1. (110)-oriented HfTi3N4 surface [P4/mmm], 4.3 Å film: DFT (PBE) mean distance to the nearest neighbour 2.076 Å, distance between the film's outermost nuclei 2.308 Å, shortest distance between two atoms 2.027 Å
2. (100)-oriented ZrNiSi2 surface [Pmn2_1], 3.8 Å film: DFT (PBEsol) work function 4.42 eV
3. CoCu3 [P4/mmm]: DFT (PBEsol) density of states within about 0.2 eV of the Fermi level 0.731 states/eV per atom, mean Fermi velocity 3.746 10⁵ m/s, spin polarisation near the Fermi level -57.66 %, largest spin moment on one atom 1.618 μB
4. InGaSb2 [P1], neutral Sb-site vacancy (V_Sb) (next to 2 Ga and 2 In), 36-atom cell, from the pure elements: SevenNet-0 (machine-learned potential) defect formation energy 1.52 eV